PBEsol run on CeAl2Ge2 (No. 164) finished: spin polarisation near the Fermi level = 67.61 %, largest spin moment on one atom = 0.750 μB